Calculated properties

- sinoite (disilicon dinitride oxide), H–C complex (Hᵢ–C_N), charge -1, spin 1/2, about C1 symmetry, nucleus: Si with 1 O at 1.64 Å, 2 N at 1.73 to 1.74 Å and 1 C at 1.78 Å, 2.44 Å from the atom with the most spin: PBEsol on HSE06 geometries (remark: this charge is never the stable one) N↑ − N↓ in the atom's Voronoi cell 0.027 electrons
- breaking of the Ti-O bond in a cluster model of TiO₂, Ti(OH)₃-OTi(OH)₃, on reaction with HCl in the aqueous phase, 3 further explicit waters, etchant at 1 mol/L, its parts already together, a path on which the metal first binds the new group: PBE0-D3(BJ)/SMD//B3LYP-D4 (remark: this method missed its lab check; the metal has fewer neighbors than in many solids, so may react far more easily than its film; the metal may hold too few waters; ωB97M-V's barriers on metals are below measured ones; forms with a further bridge, which can be much lower, were left out) Gibbs free energy barrier at 25 °C (largest rise from the reactants or any preceding minimum) 52.1 kJ/mol, log10(k_Eyring/s⁻¹) per bond at 25 °C with 1 mol/L pre-associated etchant 3.7
- baddeleyite-type hafnium oxide, B-for-Hf substitution, charge 0, spin 1/2, about C1 symmetry, nucleus: O with 3 Hf at 2.11 to 2.23 Å and 1 O at 2.19 Å, with the most spin: PBEsol on HSE06 geometries isotropic part of the ¹⁷O hyperfine tensor -20.2 MHz, ¹⁷O axial hyperfine parameter b with A∥ = a + 2b -82.7 MHz, e²qQ/h for ¹⁷O -7.88 MHz, N↑ − N↓ in the atom's Voronoi cell 0.537 electrons
- zinc-blende SiGe [F-43m], H–vacancy complex (Hᵢ–V_Si), an ordered alloy, charge -1, C3v symmetry, local vibrational mode: the highest of 2, mainly a stretch of Ge-H: r2SCAN (remark: the ground state's spin is unsure; another spin is lower in r2SCAN) deuterium isotopic shift Δν in the harmonic approximation (D substituted for the defect H) -588.3 cm⁻¹, harmonic H/D frequency ratio with the defect's H replaced by D 1.405
- RP-phase Sr₂TiO₄, (001) film clamped to the lattice of SrMoO3, space group Fmm2, the ideal Ruddlesden-Popper cell's axes a ≤ b: PBEsol (remark: not checked against measurements; functionals disagree on how polar it is; the cell is polar, so this may be a frozen ferroelectric's response; its symmetry isn't settled) P_ionic from formal oxidation states 7.9 μC/cm2
- orthorhombic HfRuSi [Ima2], r2SCAN structure, axes c < a < b: LAK specific Sharvin conductance, (111) plane 0.262 ×10¹⁵ S/m²
- AlCl⁻ formation by gas-phase elimination of atomic Br from AlClBr⁻: ωB97M-V//ωB97X-D3(BJ) (remark: not checked against measurements) energy of dissociation at 0 K 4.60 eV
- La₂Si₂O₇ in non-crystalline form, reaction Si-O + H2O → Si-OH + H-O of one molecule with one Si-O bond, at one 1.64 Å bond picked as typical, with the attacked Si bonded to 4 O, and the leaving O to 1 Si and 2 La at angles of 95° and 118° to the bond: transition-state theory on r2SCAN+rVV10 (remark: not checked against measurements; a learned potential made the glass; other bonds change too; the search is unsure in glasses with a metal; the highest of 3 saddles; includes the molecule's move from another atom, where it may react more easily; rough, as the saddle's unstable mode wasn't resolved; a higher saddle may lie on the way; no tunnelling or back reaction) base-10 logarithm of the unimolecular rate constant in s⁻¹ for reaction of the pre-reactive complex at 400 °C 2.2, base-10 logarithm of the unimolecular rate constant in s⁻¹ for reaction of the pre-reactive complex at 900 °C 7.0
- gas-phase reaction MoOCl4 + cyclo[OSiH2OSiH2OSiH2] → MoO(OSiH2OSiH2OSiH2Cl)Cl3, second reactant: a molecular model of a siloxane ring of three Si; surface modeled: silica: transition-state theory with Eckart tunneling on PBE0-D3(BJ)//ωB97X-D3(BJ) (remark: not checked against measurements) log10 rate constant (cm3 molecule-1 s-1, 100 °C, high-P limit) -24.5, log10 rate constant (cm3 molecule-1 s-1, 200 °C, high-P limit) -22.5, log10 rate constant (cm3 molecule-1 s-1, 300 °C, high-P limit) -21.2, log10 rate constant (cm3 molecule-1 s-1, 400 °C, high-P limit) -20.2
- SiH₃N(CH₃)₂ + N₂H₄ → SiH₃NHNH₂ + HN(CH₃)₂ (gas-phase protonolysis): ωB97M-V//ωB97X-D3(BJ) enthalpy change of the reaction at 298 K 1.4 kJ/mol, reaction free energy ΔG at 100 °C and 1 bar -1.9 kJ/mol, reaction free energy ΔG at 200 °C and 1 bar -3.0 kJ/mol, reaction free energy ΔG at 300 °C and 1 bar -4.1 kJ/mol, reaction free energy ΔG at 400 °C and 1 bar -5.3 kJ/mol
- amorphous phase of In-Ga-Zn-O with 1:1:2 cation stoichiometry, O atom (bonded to 1 In and 2 Ga at 1.84 to 2.15 Å), defect-free, quenched sample 6: r2SCAN (remark: such values missed their lab check; a learned potential made the glass) ¹⁷O quadrupole coupling constant (C_Q) -4.07 MHz, electric-field-gradient (EFG) asymmetry η 0.51
- amorphous SiO₂ with 4.1 OH groups/nm², C atom (in a molecule with no bond to the surface; bonded to 3 H and Si; one of 3 alike) of intact adsorbed SiMe3(OEt), coverage 0.69 per nm²: r2SCAN ΔSCF on r2SCAN+rVV10 geometries (remark: not checked against measurements; one small patch, and a learned potential made the glass; the surface is metastable, as it has a lower form) core-level C 1s binding-energy shift (relative to C bonded to 3 H and Si in gaseous SiMe3(OEt)) -0.33 eV, initial-state part of the C 1s shift (relative to C bonded to 3 H and Si in gaseous SiMe3(OEt)) 0.29 eV, final-state (screening) part of the C 1s shift (relative to C bonded to 3 H and Si in gaseous SiMe3(OEt)) -0.62 eV
- rhombohedral indium gallium zinc oxide [R3m], Sn-for-Ga substitution, ordered model, charge +1, no free-carrier scattering, 1e20 defects/cm³, averaged over directions: HSE06 (partly with r2SCAN force constants) + T-matrix and Boltzmann transport (remark: the same calculation in r2SCAN missed its lab check on dopants that give free carriers; the real, disordered material conducts heat much less well) κ_lat at 300 K with the defects modeled as pure mass disorder 24.5 W/m·K
- the first intermediate in the aqueous cleavage of the Si-O bond of Si(OH)3-OH by H2O2 (keeping its O-O bond), 3 further explicit waters, etchant at 1 mol/L, associative path; at this point: adduct: B3LYP-D4/C-PCM d(Si–O) for the bond to the leaving group 1.679 Å
- aqueous complexation reaction [Al(H₂O)₆]³⁺ + C₂H₄NO₂⁻ = [Al(C₂H₅NO₂)(OH)(H₂O)₄]²⁺ + H₂O, ligand, in any protonation state: glycinate: r2SCAN-D4/SMD//B3LYP-D4 with 12 explicit outer waters (remark: the same calculation in ωB97M-V/SMD missed its lab check; the method's mean absolute error on like measurements is 1.9 log units) log10 of the complex formation constant at 25 °C 6.6
- a 5-atom Pd cluster on Co(0001), lowest form found, unreacted with the surface: r2SCAN+rVV10 (remark: this method missed its lab check; a larger cell may hold a lower, longer shape) average adatom–adatom binding energy per atom of the cluster, isolated-adatom reference (positive = attractive) 0.35 eV, E_detach (one atom to an isolated adatom) 0.63 eV, per-atom atomization energy of the supported cluster, to free atoms and the bare surface 4.24 eV, fragmentation energy, N → 3 + 2 atoms, both fragments adsorbed 0.63 eV
- splitting of Co(CO)(NO)* into Co(CO)* + NO* on the mixed cobalt/silicon-terminated CoSi(100) surface: rev-vdW-DF2 (remark: an earlier saddle may be higher) Co-O separation at the saddle point for the dissociating bond 2.56 Å, magnitude of the TS imaginary frequency with the slab atoms held fixed 79 cm⁻¹, q_Bader(ads) at the TS -0.67 e, change in forward activation energy on including zero-point energy -0.03 eV
- A-type lanthanum oxide, C-for-La substitution, charge +3, spin 1, about C1 symmetry, nucleus: O with 1 C at 1.28 Å and 3 La at 2.67 to 3.18 Å, 3.13 Å from the atom with the most spin: r2SCAN on HSE06 geometries (remark: a lower, rearranged state exists; not fully relaxed) N↑ − N↓ in the atom's Voronoi cell 0.065 electrons
- net ALD reaction W(CH₃)₆(g) + 2 SiH₂I₂(g) → WSi₂(s) + 4 HI(g) + 6 CH₃(g): rev-vdW-DF2 (remark: this method missed its lab check, putting depositions too far uphill) ΔE_elec of reaction 8.84 eV, ΔG at 200 °C with each gas at 1 bar 3.33 eV, ΔG at 300 °C with each gas at 1 bar 2.34 eV, ΔG at 400 °C with each gas at 1 bar 1.36 eV
- pristine (0001) facet of α-phase Al₂O₃, surface O atom (bonded to 5 Al; 2.2 Å below the adsorbate-free surface's top heavy atom; one of 3 alike) beside the adsorbed product of the step SiMe3(NMe2) → SiMe3* + NMe2*, coverage 0.73 per nm²: r2SCAN on r2SCAN+rVV10 geometries (remark: the product may have lower forms) Q_Bader of O (ground state) -1.70 e, net Bader charge of the core-ionized oxygen atom, core-hole charge included -0.99 e, spread of initial-state O 1s binding-energy shifts over like sites (maximum minus minimum) 0.17 eV
- amorphous In-Zn oxide (In:Zn = 2:1), O atom (bonded to 3 In and 1 Zn at 2.06 to 2.17 Å), defect-free, quenched sample 1: LAK on r2SCAN geometries (remark: such values missed their lab check; a learned potential made the glass) ¹⁷O quadrupole coupling constant (C_Q) 0.82 MHz
- free-standing (001) slab of tetragonal (P42/nmc) Hf₀.₅Zr₀.₅O₂ with 6 cation layers, indexed on a 3.6 × 3.6 × 5.2 Å cell, Hf and Zr in alternate planes, with 1 × (O replaced by NH) on each face per 26 Å² cell: HSE06 on r2SCAN+rVV10 geometries (remark: not checked against measurements; sensitive to the arrangement of H) abs(E_vac(top face) − E_vac(bottom face)) 0.00 eV, ionization energy shift with respect to the bare film (referenced to the bulk band edge, average of both faces) -1.00 eV
- HfO₂ on InAs(001) with In termination, O atom (bonded to 4 Hf at 2.07 to 2.53 Å; 5.2 Å into the amorphous HfO2 from the interface) in a stack: r2SCAN ΔSCF on HSE06 geometries (remark: atoms' shifts narrowly missed their lab check; one small model of the interface) O 1s binding energy shift relative to the average inside the amorphous HfO₂ -0.42 eV
- otherwise H-covered 4H-SiC(0001), reaction SiH3* + H* → SiH2* + H2(g) (elimination from an adsorbed fragment; the group's H leaves with the other site's H, and its Si atom bonds to that site) at two neighbouring top atoms (Si-SiH3 and Si-H), 0.98 nm² cell: HSE06-D3(BJ)//r2SCAN+rVV10 (remark: its k-points omit Γ, so the gap may be too wide) theoretical pre-reaction bandgap of the thin slab with surface states included 3.73 eV, energy of the slab's highest occupied state with respect to vacuum prior to reaction -6.53 eV, vacuum-aligned lowest empty level of the slab before the surface reaction -2.80 eV, theoretical HOMO–LUMO gap of the thin slab at the TS (including surface states) 2.79 eV, theoretical thin-slab Eg including surface states after reaction and desorption of any gaseous byproduct 3.64 eV, ε_HOMO of the product slab relative to the vacuum level after removal of any volatile product -6.44 eV
- gas-phase dissociative ionization e⁻ + GeMeF3 → GeMeF2⁺ + F + 2 e⁻: B2GP-PLYP-D3(BJ)//ωB97X-D3(BJ) (remark: not checked against measurements) thermodynamic threshold energy at 0 K 13.76 eV
- amorphous Si4O5N2, one NO molecule: rev-vdW-DF2 on r2SCAN+rVV10 geometries (remark: not checked against measurements; a learned potential made the glass; the search can miss sites where the gas takes an electron or reacts; in some cells a structure isn't fully relaxed) median diffusion barrier over 5 cells (highest point on the lowest-barrier path through the glass, relative to the lowest-energy site) 1.62 eV
- La–Sc co-doped polar o-phase Hf₀.₅Zr₀.₅O₂ (Pca2_1) with La on 3.12% and Sc on 3.12% of cation sites, compensated by vacancies on 1.56% of O sites, stress-free, one quasi-random Hf15Zr15LaScO63 cell: LDA mean static dielectric constant at fixed strain 23.3, static dielectric constant along the long a axis at fixed strain 20.6, static dielectric constant along b at fixed strain 24.6, εc at fixed strain (static, polar axis) 24.6
- an isolated pair of neutral La and Lu atoms, lowest electronic state found, the interaction energy over the bare nuclei's repulsion: scalar-relativistic r2SCAN (remark: not checked against measurements; r2SCAN's free La atom has a configuration that isn't the lowest in CCSD(T)) ratio of the interatomic potential to the unscreened nuclear Coulomb repulsion at 1.1 Å 0.00352, ratio of the interatomic potential to the unscreened nuclear Coulomb repulsion at 1.2 Å 0.00251, ratio of the interatomic potential to the unscreened nuclear Coulomb repulsion at 1.3 Å 0.00178, ratio of the interatomic potential to the unscreened nuclear Coulomb repulsion at 1.4 Å 0.00126, ratio of the interatomic potential to the unscreened nuclear Coulomb repulsion at 1.5 Å 0.000881, ratio of the interatomic potential to the unscreened nuclear Coulomb repulsion at 1.6 Å 0.000613
- gaseous RhClBr2⁻, quartet, anion of: dibromochlororhodium: ωB97X-D3(BJ) (remark: a ground state's spin is unsure) ZPVE 0.059 eV
- an isolated pair of neutral Li and W atoms, lowest electronic state found, head-on collision, by centre-of-mass energy: scalar-relativistic LDA (remark: not checked against measurements) internuclear separation at closest approach for E = 300 eV 0.531 Å, internuclear separation at closest approach for E = 1000 eV 0.3483 Å, internuclear separation at closest approach for E = 3000 eV 0.219 Å
- bare anatase TiO2(101), recoil ejection of O from the surface, kick along the outward normal to the O atom, which has 3 O-Ti bonds to the surface and lies 0.64 Å below the highest atom, 1.16 nm² cell at 0 K: RPBE on r2SCAN geometries (remark: not checked against measurements) energy to remove a neutral O atom to infinity without relaxation 8.13 eV
- the gas-phase reaction SeH(NEtMe) → Se + HNEtMe: transition-state theory on PBE0-D3(BJ) (remark: not checked against measurements; the products need a change of spin) log10 k∞ (s⁻¹) at 200 °C -1.9, log10 k∞ (s⁻¹) at 300 °C 0.7, log10 k∞ (s⁻¹) at 400 °C 2.6